Calculated properties

With r2SCAN+SOC, we obtain for hexagonal HfRh₆SiP₃ in P-6, No. 174 a density of states within about 0.4 eV of the Fermi level of 0.427 states/eV per atom.
With SCAN+rVV10, we obtain for Fe2Si in P-3m1 (remark: doubtful) a density of states within about 0.4 eV of the Fermi level of 0.350 states/eV per atom, a spin polarisation near the Fermi level of 37.80 % and a largest spin moment on one atom of 2.758 μB.
With DFT-HSE06, we obtain for tetragonal PdCuSn in I4/mmm, No. 139 a density of states within about 0.4 eV of the Fermi level of 0.285 states/eV per atom.
With HSE03, we obtain for a substitutional Re impurity at the W site (Re_W) in tetragonal W₄Mo₅ in I4/mmm, No. 139 (1 in 12) a density of states within about 0.4 eV of the Fermi level of 0.484 states/eV per atom.
With DFT-PBEsol, we obtain for Co substituting for Rh in Ir2Rh in Immm (1 in 9) a density of states within about 0.4 eV of the Fermi level of 1.043 states/eV per atom, a spin polarisation near the Fermi level of 0.45 % and a largest spin moment on one atom of 0.429 μB.
Calculations on a neutral Sc vacancy (V_Sc) (site 2 of 2) in orthorhombic Sc₃SeS₂ in Immm, No. 71 (30-atom cell) with DFT-HSE06 yield a density of states within about 0.4 eV of the Fermi level of 0.362 states/eV per atom.
With DFT-PBEsol, we obtain for neutral Hf on the Ru site (Hf_Ru) in cubic HfRuFeGa in F-43m, No. 216 (32-atom cell) a density of states within about 0.4 eV of the Fermi level of 0.903 states/eV per atom, a spin polarisation near the Fermi level of -33.43 %, a net spin moment of the cell of 3.493 μB and a largest spin moment on one atom of 0.558 μB.
Calculations on orthorhombic TiIrSi in Pnma, No. 62 with rSCAN yield a density of states within about 0.4 eV of the Fermi level of 0.600 states/eV per atom.
Calculations on a neutral Hf vacancy (next to 4 C and 2 N) in HfZrCN in I-4m2 (32-atom cell) with r2SCAN+SOC yield a density of states within about 0.4 eV of the Fermi level of 0.220 states/eV per atom.
With r2SCAN+SOC, we obtain for neutral Ag on the Au site (Ag_Au) (next to 3 Ag, 7 Au and 2 Pt) in orthorhombic PtAu₄Ag in Cmc2₁, No. 36 (36-atom cell) a density of states within about 0.4 eV of the Fermi level of 0.355 states/eV per atom.
With DFT-r2SCAN, we obtain for neutral Cu on the Pd site (Cu_Pd) in trigonal PdCuSn₂ in P-3m1, No. 164 (36-atom cell) a density of states within about 0.4 eV of the Fermi level of 0.324 states/eV per atom.
With optB86b-vdW, we obtain for a substitutional P impurity at the S site (P_S) (3-fold site) in rhombohedral Bi₃S₄ in R-3m, No. 166 (1 in 16) a density of states within about 0.4 eV of the Fermi level of 0.303 states/eV per atom.
Calculations on a substitutional In impurity at the Ag site (In_Ag) in hexagonal BaAg₂Al in P6₃/mmc, No. 194 (1 in 16) with HISS yield a density of states within about 0.4 eV of the Fermi level of 0.449 states/eV per atom.
Calculations on tetragonal MgSc₂Si₂ in P4/mbm, No. 127 with PBEsol+SOC yield a density of states within about 0.4 eV of the Fermi level of 0.407 states/eV per atom.
Calculations on Se substituting for S in Zr2AgS4 in Fd-3m (1 in 32) with HISS yield a density of states within about 0.4 eV of the Fermi level of 0.342 states/eV per atom.
Calculations on As substituting for Se (site 4 of 4) in NbMoS2Se2 in Pm (1 in 8) with rev-vdW-DF2 yield a density of states within about 0.4 eV of the Fermi level of 0.419 states/eV per atom.
Calculations on a neutral Se vacancy (V_Se) (site 2 of 4) in trigonal ordered PtS₀.₂Se₀.₈Te in P3m1, No. 156 (45-atom cell) with DFT-r2SCAN yield a density of states within about 0.4 eV of the Fermi level of 0.321 states/eV per atom.
Calculations on a substitutional In impurity at the Tl site (In_Tl) in trigonal YbPdTl in P31m, No. 157 (1 in 9) with HISS yield a density of states within about 0.4 eV of the Fermi level of 0.373 states/eV per atom.
With DFT-HSE06, we obtain for a substitutional Ag impurity at the In site (Ag_In) in tetragonal SrMg₂PtIn in I4mm, No. 107 (1 in 5) a density of states within about 0.4 eV of the Fermi level of 0.434 states/eV per atom.
With DFT-PBEsol, we obtain for neutral Al on the Ti site (Al_Ti) in monoclinic Hf₄Ti₂Al₃C₃ in C2/c, No. 15 (24-atom cell) a density of states within about 0.4 eV of the Fermi level of 0.399 states/eV per atom.
With DFT-r2SCAN, we obtain for a substitutional N impurity at the O site (N_O) (site 2 of 6) in orthorhombic NbTi₃O₈ in Pmm2, No. 25 (1 in 16) a density of states within about 0.4 eV of the Fermi level of 0.266 states/eV per atom.
With DFT-HSE06, we obtain for orthorhombic La₃Pd₂Ge₂ in Immm, No. 71 a density of states within about 0.4 eV of the Fermi level of 0.571 states/eV per atom.
With rVV10, we obtain for Sn4Se3STe4 in Cm a density of states within about 0.4 eV of the Fermi level of 0.291 states/eV per atom and an energy of mixing from SnSTe and SnSeTe in the P21/m structure of 0.603 meV/atom.
Calculations on a neutral Ca vacancy (V_Ca) (3-fold site) in monoclinic Ca₃Ir₂B in C2/c, No. 15 (24-atom cell) with DFT-HSE06 yield a density of states within about 0.4 eV of the Fermi level of 0.329 states/eV per atom.